First-principles data

crystal	system	theory	remark	out-of-plane IR intensity per cell [km/mol]
Q³ α-cristobalite SiO₂(101) surface (4.9 SiOH nm⁻²)	band of the symmetric C-H stretch of CH3 bonded to C (one mode per cell) at the reacting site before the step O-Ru(EtCp)* + N2H4 → O-Ru(NHNH2)* + EtCpH (earlier: Ru(EtCp)(dmpd) binds at O-H and loses dmpd as Hdmpd; dmpd = 2,4-dimethylpentadienyl), cell covering 1.6 square nanometres	rev-vdW-DF2	not checked against measurements	0.9